First-principles data

Compound; Symmetry; System; Method; Remark; Result
Na2TlNbO4; I-42m, tetragonal; +2% (110) biaxial strain; DD-RSH-CAM; -; calculated band gap 5.67 eV
Cd3CaO4; Cmmm; +0.5% biaxial strain in the (001) plane; WC; doubtful: the gap is so narrow that the bands may be crossed or inverted; calculated band gap 0.14 eV
Rh5Cu2; Immm, orthorhombic; -; PET-OMat-S (machine-learned potential); -; formation energy 0.05 eV per atom
PtVMoS6; Cm, monoclinic; pressurized to 4 GPa; rev-vdW-DF2; -; volume 16.4 Å³ per atom
ScHfNO2; I212121, orthorhombic; +1% (001) biaxial strain; DFT-HSE06; -; "longest distance from Hf to its first shell of neighbours 2.184 Å; strain normal to the (001) plane -0.796 %"
SrSbS4; P-1, triclinic; +1.5% (001) biaxial strain; DFT-PBEsol; -; "energy relative to the unstrained cell 1.354 meV/atom; mean in-plane stress, positive in tension 0.608 GPa"
NiCu2Mn2O6; R3, rhombohedral; -; PET-OMat-S+D3(BJ) (machine-learned potential); -; lowest optical phonon at the zone centre (negative if imaginary) -116.0 cm⁻¹
AgCu3Al6; P3m1, trigonal; -; DFT-r2SCAN; -; density of states within about 0.2 eV of the Fermi level 0.226 states/eV per atom
Mn2Ir3Ge; P-3m1, trigonal; pressurized to 6 GPa; DFT-PBEsol; -; calculated band gap 0.00 eV
SnMg2F6; P-62m; -; DFT (LDA); -; volume 12.9 Å³ per atom
FeMn2Ni; P2/m, monoclinic; -; SevenNet-l3i5 (machine-learned potential); -; "shear modulus (Hill average) 94.06 GPa; Young's modulus (Hill average) 247.1 GPa; Poisson's ratio (Hill average) 0.313; longitudinal speed of sound in a polycrystal 6.311 km/s; transverse speed of sound in a polycrystal 3.290 km/s; elastic Debye temperature 497.0 K"
Sr3ZrFeRuO9; P3m1, trigonal; -; DFT (LDA); -; "density of states within about 0.4 eV of the Fermi level 0.360 states/eV per atom; spin polarisation near the Fermi level -11.17 %; largest spin moment on one atom 1.493 μB"
Ru2CoNiSi4; Cmmm, orthorhombic; +0.5% (010) biaxial strain; DFT (LDA); doubtful: the average over energy may be far from the value at the Fermi level itself, and can even change the other way; density of states within about 0.2 eV of the Fermi level 0.636 states/eV per atom
SnPb3O6; R3, rhombohedral; -; r2SCAN+rVV10; -; bulk modulus 53 GPa
AmBi; R-3m, rhombohedral; -; DFT-r2SCAN; -; bulk modulus 42 GPa
USbBi; P4/nmm; -; LDA+SOC; -; net magnetic moment 0.00 μB per atom
CuCd2GaTe4; I-42m, tetragonal; -; PET-MAD-S 1.6 (machine-learned potential); -; bulk modulus 44 GPa
ordered Mg0.5Hg0.5SnAs2; I-4, tetragonal; -; WC; -; formation energy -0.15 eV per atom
Mg8Pt4Pd2ZnCu; P2/m; -; PET-MAD-S 1.6 (machine-learned potential); -; bulk modulus 95 GPa
Ca4FeNi2C5; C2/m, monoclinic; +3% biaxial strain parallel to (001), zero out-of-plane strain; DFT-HSE06; "not the ground state; doubtful"; "energy relative to the unstrained cell 15.36 meV/atom; mean in-plane stress, positive in tension 4.568 GPa"
MgBi2O6; P-421m, tetragonal; -; DFT-r2SCAN; -; volume 13.1 Å³ per atom
CrMn2Al5; I4/mmm, tetragonal; -; DFT-PBEsol; -; "density of states within about 0.2 eV of the Fermi level 0.549 states/eV per atom; spin polarisation near the Fermi level -6.23 %; largest spin moment on one atom 2.094 μB"
Ca2LaYIn4Si4; C2/m, monoclinic; -; DFT-PBEsol; -; elastic Debye temperature 296.8 K
Ba3IrO6; C2/m, monoclinic; +2.4% (010) biaxial strain; DFT-HSE06; -; calculated band gap 1.67 eV